Calculated properties

Al3Sc [#221], randomly placed interstitial H atoms, concentration of 12.0 per 100 lattice sites, initially placed at the site identified by a DFT search by LDA on PBEsol geometries (remark: the interstitials may not be on their most stable site) -> ΔE per interstitial, started instead from the MLIP-selected site 0.03 eV